Simulation summary

When HfO8P2Sr in P-3 is calculated with HSE06 hybrid DFT, the energy of formation is -3.0 eV per atom.

We ran r2SCAN meta-GGA on CdSnF6 in P312 (on the lattice of MgSnF6) (remark: without LO-TO splitting) and found that its top optical phonon is 644 cm⁻¹.

When Pt2AuZn3 in P4/mmm (at 1.5 GPa) is calculated with MACE-MPA-0 (machine-learned potential), the volume is 15 Å³ per atom.

When C3TaZr2 in P-3m1 is calculated with GGA-PBEsol, the lowest optical phonon at the zone centre (negative if imaginary) is 118.6 cm⁻¹.

When CdZn2S3 in I-4m2 (+1.5% biaxial strain in the (001) plane) is calculated with SCAN, the hole mass (harmonic mean over directions) is 0.398 m_e.

We ran GGA-PBEsol on Y2S2Te in P-3m1 and found that its lowest optical phonon at the zone centre (negative if imaginary) is 89.77 cm⁻¹, its mean electronic relative permittivity is 8.242, its mean lattice thermal conductivity at 300 K is 3.213 W/(m K), its lattice thermal conductivity across the c axis at 300 K is 2.919 W/(m K), its lattice thermal conductivity along the c axis at 300 K is 3.800 W/(m K) and its mean lattice thermal conductivity at 300 K with a single isotope of each element is 3.244 W/(m K).

We ran BLYP on Nb2Ru in I4/mmm and found that its volume is 18 Å³ per atom.

When AlCuPt2 in Pmmm is calculated with r2SCAN meta-GGA, the volume is 14 Å³ per atom.

When Ca2LaNi in P4mm is calculated with vdW-DF-cx, the volume is 29 Å³ per atom.

We ran PET-OMAD-S (machine-learned potential) on V4InC2As in P-6m2 and found that its volume is 12 Å³ per atom.

We ran optB88-vdW on SeTeW in C2/m (under biaxial strain of -3% in the (100) plane) and found that its density of states within about 0.2 eV of the Fermi level is 0.299 states/eV per atom, its energy relative to the unstrained cell is 26.30 meV/atom and its mean in-plane stress, positive in tension is -5.766 GPa.

We ran r2SCAN meta-GGA on GaIn3PSb3 in R3m (pressurized to 2 GPa) and found that its change in volume is -3.620 %.

We ran GGA-PBEsol on CdCuSb in F-43m and found that its resistivity at 300 K is 13 μΩ cm.

When GeYZr in P4/nmm is calculated with r2SCAN meta-GGA (remark: without LO-TO splitting), the top optical phonon is 242 cm⁻¹.

When BrF2Na3 in P-3m1 is calculated with HSE06 hybrid DFT, the calculated smallest direct gap is 3.887 eV.

When Al2N2RuTi3 in P3m1 is calculated with HISS+SOC, the density of states within about 0.2 eV of the Fermi level is 0.360 states/eV per atom.

We ran r2SCAN meta-GGA on Al4AsP2Sb in Amm2 (under biaxial strain of +1.5% in the (001) plane) and found that its lattice constant a is 4.088 Å, its lattice constant b is 8.182 Å, its lattice constant c is 11.24 Å, its density is 3.238 g/cm³, its mean distance to the nearest neighbour is 2.443 Å and its shortest distance from P to its first shell of neighbours is 2.392 Å.

We ran rVV10 on AsBa8Sb3 in Amm2 (remark: doubtful: it includes the strain energy of another functional's geometry) and found that its energy of formation is -0.9 eV per atom.

We ran GGA-PBEsol on Sc2SeTe3Zn in P1 and found that its volume is 32 Å³ per atom.

When AlCuTe2 in I-42d (under biaxial strain of -3% in the (100) plane) is calculated with r2SCAN+D3(BJ)-ATM, the volume is 26 Å³ per atom.

When AuCrS2 in R-3m is calculated with PBEsol+U, the largest spin moment on one atom is 2.937 μB.

When Lu3InC2F4 in Cm is calculated with r2SCAN+D3(BJ) (remark: doubtful), the hole mass (harmonic mean over directions) is 0.710 m_e.

We ran DD-RSH-CAM on SSeSr2 in R-3m and found that its calculated smallest direct gap is 4.352 eV.

We ran r2SCAN meta-GGA on Nb2Ni3 in Immm (using the Nb2Pt3 cell parameters) and found that its calculated band gap is 0.0 eV.

When Fe7MnN2 in I4/mmm is calculated with DFT-LDA (remark: doubtful: it includes the strain energy of another functional's geometry), the energy of formation is -0.2 eV per atom.

We ran GGA-PBEsol on Cd3Mg3Se5Te in P3m1 (-0.8% uniaxial strain parallel to [0001]) and found that its lowest optical phonon at the zone centre (negative if imaginary) is 21.32 cm⁻¹.

We ran r2SCAN meta-GGA on CdHg3SSe3 in R3m and found that its density of states within about 0.2 eV of the Fermi level is 0.410 states/eV per atom.

We ran SevenNet-l3i5+D3(BJ) (machine-learned potential) on HgS2Zn in P3m1 and found that its bulk modulus is 64 GPa.

We ran HSE06+D3(BJ) on Ge3S2Se6Sn in Pm and found that its calculated band gap is 0.4 eV.

We ran GGA-PBEsol on O6SbScSr2 in C2/m (remark: doubtful) and found that its hole mass (harmonic mean over directions) is 1.955 m_e.

When Au3Mn2Nb3Ti3Zr in Cmm2 is calculated with PBEsol+DMFT, the largest lasting moment of a d shell in the paramagnet is 3.073 μB and the largest instantaneous moment of a d shell is 3.375 μB.

We ran MACE-MPA-0 (machine-learned potential) on PtAl6Si2 in P-62m and found that its volume is 16 Å³ per atom.